Crystal; Symmetry; Case; Functional; Remark; Result
amorphous multicomponent oxide with In, Ga and Zn cations in a mole ratio of 3:1:1; -; "O atom (bonded to 3 In and 1 Zn; 3.62 Å from the defect) at interstitial H (charge +1; as a hydroxyl; nearest metals Zn at 2.4 Å, In at 2.6 Å, In at 2.7 Å, In at 2.8 Å and In at 3.4 Å)"; LAK on r2SCAN geometries; "such values missed their lab check; a learned potential made the glass"; ¹⁷O QCC (C_Q) -1.89 MHz
aqueous hydrolysis of the Si-O bond of Si(OH)3-OPO(OH)2 (a cluster model of phosphosilicate glass) assisted by NH3; -; extra explicit waters: 3, etchant: 1 M, mechanism: associative; ωB97M-V/SMD//B3LYP-D4; "this method missed its lab check; in ωB97M-V/SMD it lies below a neighboring minimum, so is no barrier from that side"; Gibbs free energy change ΔG on going from the separated reactants to the second TS (Si–O scission) at 25 °C -19.8 kJ mol⁻¹
6-coordinate surface site on α-AlF3(01-12); -; reaction AlBr* + 2 F* → Al vacancy + AlF2Br(g) at a top Al atom (originally bonded to 6 F), 1.92 nm² surface cell; ωB97M-V//r2SCAN+rVV10; not checked against measurements; energy to desorb the etch product 5.41 eV
zircon (ZrSiO4); -; F(O), M_tot = 1 μ_B at q = 0, M_tot = 0 μ_B at q = -1, metastable state at q = 0; HISS; "one charge is never the lowest (negative U); such values missed their lab check"; PL FWHM (0 K, hole capture, initial charge -1) 0.80 eV
orthorhombic zirconium disilicide; Cmcm; one Cl atom captured by the Si monovacancy, most stable of the nonequivalent Si vacancy sites, Cl with 10 Si and 4 Zr neighbors, including vacancy formation, Cl and Si chemical potentials set by Cl2 gas and pure Si; RPBE on rescaled r2SCAN geometries; not checked against measurements; "energy of solution ΔE_sol (ZPE not included) 1.52 eV; solution energy E_sol with r²SCAN ZPE 1.53 eV"
reaction HCOOH* → HCO* + OH* on Ru(10-15) precovered with 2.2 tmm per nm²; -; 1.35 nm² cell, tmm: trimethylenemethane; harmonic transition-state theory on optB88-vdW//rev-vdW-DF2; "the same calculation in rev-vdW-DF2 missed its lab check on clean surfaces' barriers; the layer rearranges into a lower form than its reference; an adsorbed state may be short-lived; the layer has a lower arrangement that the search missed; counts from the reactant's rearranged layer; the search may have missed a lower arrangement of the layer"; "log10(k_f/s⁻¹) at 200 °C 9.0; log10(k_f/s⁻¹) at 300 °C 9.8; log10(k_f/s⁻¹) at 400 °C 10.3"
amorphous multicomponent oxide with In, Ga and Zn cations in a mole ratio of 2:3:1; -; Ga atom (bonded to 5 O at 1.84 to 2.29 Å) (the higher in coupling of 2 such), pristine, quenched model 7; r2SCAN with semicore states; "such values missed their lab check; a learned potential made the glass"; ⁷¹Ga NMR quadrupolar coupling parameter C_Q 20.0 MHz
hydroxylated α-Al2O3(0001) slab carrying 15.3 bridging OH groups per square nanometre; -; "reaction O-Ti(OiPr)3* + H2O → O-Ti(OH)(OiPr)2* + iPrOH (co-reactant's ligand exchange; following O-H* + Ti(OiPr)4 → O-Ti(OiPr)3* + iPrOH; the grafted Ti is bonded to one O and two OH of the surface), 1.37 nm² supercell"; transition-state theory on r2SCAN+rVV10; this method missed its lab check on barriers; "log10 surface reaction rate constant (s⁻¹, from the adsorbed state, 300 °C) 3.3; log10 surface reaction rate constant (s⁻¹, from the adsorbed state, 400 °C) 4.6"
HBr on the As-dimer-terminated GaAs(100)-(2×2) surface with one H on each dimer; -; molecular adsorption, coverage 0.78 nm⁻²; r2SCAN+rVV10; -; "surface deformation energy 0.02 eV; deformation energy of the adsorbate 0.03 eV; interaction energy (E_int) of the distorted fragments, adsorbate and surface -0.42 eV; nonlocal vdW term of the adsorption energy -0.16 eV; change in zero-point energy upon adsorption 0.02 eV; largest harmonic wavenumber of the adsorbed species 2037 cm-1"
cubic AlGa3P4; P-43m; Hf(Al), chemically ordered alloy; DD-RSH-CAM; "a charge may not be stable; this method missed its lab check"; lowest thermodynamically stable charge state -1 e
S diffusion along the coincidence interface of Ir(111) with two sheets of graphene; -; 13:16 surface unit cell match, twist angle 13.9°, graphene strain -0.5% and -0.5%; r2SCAN+rVV10; "the same calculation in r2SCAN missed its lab check; an idealized interface"; "S interstitial(cy) migration barrier along [-101] 0.90 eV; S interstitial(cy) migration barrier along [1-21] 0.90 eV"
monolayer SnSe2 on a polar monolayer of CuInP2Se6; -; √3×√3 on 1×1 cells, rotated by 30°, the polar layer strained to fit, as the polar layer's dipole switches from away from SnSe2 to toward it; rev-vdW-DF2; "not checked against measurements; sensitive to the choice of valence shells"; energy change ΔE -0.81 meV/Å²